| compound | space group | system | functional | remark | result |
|---|---|---|---|---|---|
| AuIrS<sub>2</sub> | R-3m, rhombohedral | -2% uniaxial strain along [0001] | r2SCAN-L | - | calculated energy gap 1.18 eV |
| La<sub>4</sub>RuZn | Cmmm, orthorhombic | - | PET-OMat-S (machine-learned potential) | without LO-TO splitting | highest-frequency Γ mode without LO–TO splitting 137 cm^-1 |
| Sn2GePb7 | R3m | - | DFT-HSE06 | - | electronic DOS in a window of about ±0.2 eV centered on the Fermi energy 0.186 states/eV per atom |
| SrNiZnAl<sub>2</sub> | I4mm, tetragonal | - | PBEsol+DMFT | - | largest local d moment surviving at long times in the paramagnet 0.054 Bohr magnetons; maximum instantaneous local moment of a d shell 0.919 Bohr magnetons; effective mass enhancement 1.080 |
| ZrSHCl | R3m, rhombohedral | +2.4% uniaxial strain along [1-100], other dimensions held | DD-r2SCANH | - | calculated min. direct gap 3.367 eV |
| GaAlNAs | P-4m2, tetragonal | on the lattice of GaAlNP | DFT-r2SCAN | - | mean nearest-neighbour (NN) spacing 2.064 Å; average distance from the As site to its 4 nearest neighbors 2.324 Å |
| Cs<sub>6</sub>OTe<sub>2</sub> | P-3m1, trigonal | - | r2SCAN+D3(BJ)-ATM | - | cell volume per atom 42.0 Å3/atom |
| BaSr<sub>2</sub>Zn | I4/mmm, tetragonal | - | PET-OMat-S (machine-learned potential) | - | E<sub>form</sub> -0.09 eV per atom |
| Co3PtNi2 | P3m1 | - | DFT-PBEsol | - | E<sub>form</sub> 0.06 eV per atom |
| In<sub>4</sub>PAs<sub>2</sub>Sb | P-42m, tetragonal | - | DFT-PBEsol | doubtful: two programs disagree under PBEsol | lattice thermal conductivity κ<sub>L</sub> along c at 300 K 14.51 W m-1 K-1 |
| BaSnF6 | R-3m | - | DFT-PBEsol | - | E<sub>form</sub> -3.09 eV per atom |
| trigonal BaSi2 | P-3m1 | +0.75% biaxial strain in the (0001) plane | PET-OMAD-S (machine-learned potential) | - | E(ε) − E(0) 1.040 meV/atom; average in-plane stress (tensile positive) 0.880 GPa |
| NaK2I3 | I4/mmm | - | DD-r2SCANH | - | calculated energy gap 6.30 eV |
| AuSiAs | R3m, rhombohedral | +3% uniaxial strain along [11-20] | DFT-PBEsol | doubtful | mean electronic dielectric constant ε<sub>∞</sub> 13.20; direction-averaged n(0) 3.632 |
| Pb<sub>2</sub>CdSe<sub>2</sub>Te | P3m1, trigonal | - | DFT-PBEsol | without LO-TO splitting | highest-frequency Γ mode without LO–TO splitting 146 cm^-1 |
| Ta<sub>2</sub>Ga | I4/mmm, tetragonal | - | DFT-PBEsol | - | bulk resistivity × MFP, basal plane 14.28 10⁻¹⁶ Ω m²; product of resistivity and electron mean free path along the c direction 9.435 10⁻¹⁶ Ω m² |
| Ga2Al3P3As2 | R3m | +1% biaxial strain in the (0001) plane, other dimensions held | DFT-HSE06 | - | calculated energy gap 1.99 eV |
| SrYRu2Si2 | P4mm | - | DFT-r2SCAN | - | electronic DOS in a window of about ±0.2 eV centered on the Fermi energy 0.616 states/eV per atom; ħω_p (directional average) 2.666 eV; intraband plasma frequency ω<sub>p</sub> (E ∥ ab) 2.546 eV; c-axis unscreened plasma energy 2.891 eV; direction-averaged ρλ 21.56 10⁻¹⁶ Ω m²; bulk resistivity × MFP, basal plane 22.74 10⁻¹⁶ Ω m² |
| CaAgO<sub>2</sub> | P4/mmm, tetragonal | on the lattice of SrAgO2 | MACE-MPA-0 (machine-learned potential) | without LO-TO splitting | highest-frequency Γ mode without LO–TO splitting 523 cm^-1 |
| Ga<sub>4</sub>N<sub>3</sub>Sb | P3m1, trigonal | - | DFT-PBEsol | - | frequency of the lowest Γ-point optical mode (negative values denote imaginary frequencies) 35.56 cm^-1 |
| Hf<sub>2</sub>Pb | Cmcm, orthorhombic | on the lattice of Ti2Pb | DFT-HSE06 | doubtful: it relaxed to a cell whose proportions differ from the given one's by over 8% | electronic DOS in a window of about ±0.2 eV centered on the Fermi energy 0.468 states/eV per atom |
| HfNb<sub>3</sub>Ga<sub>2</sub>N<sub>2</sub> | P3m1, trigonal | - | DFT-r2SCAN | - | E<sub>form</sub> -0.88 eV per atom |
| In5NP4 | Imm2 | - | DFT-PBEsol | - | bulk elastic modulus 74 GPa |
| VRuCo<sub>2</sub> | P4/mmm, tetragonal | - | DFT-HSE06 | without LO-TO splitting | highest-frequency Γ mode without LO–TO splitting 271 cm^-1 |